[r²SCAN + one-dimensional multiphonon theory with HSE06 coupling] monoclinic hafnium dioxide in P2_1/c, hydrogen–nitrogen defect pair (H_{i}–N_{i}), net spin 1 μB at charge +3 and 0 μB at charge +2, in a metastable form at charge +2 (remark: the pair isn't bound at some charges; the host also self-traps holes; from an extrapolated curve; the repulsion is overstated; such values missed their lab check badly, and real capture can be far faster): direct non-radiative multiphonon capture cross-section for holes at 300 K, defect initially in charge state +2 = 7.9e-22 cm²
[HISS + one-dimensional multiphonon theory with HSE06 coupling] 4H-SiC in P63mc, N on C's site next to interstitial H, on the quasi-cubic site of C, net spin 1 μB at charge +1 and 0 μB at charge 0 (remark: one charge is never the lowest (negative U); such values missed their lab check badly, and real capture can be far faster): direct non-radiative multiphonon capture cross-section for holes at 300 K, defect initially in charge state 0 = 5.5e-15 cm²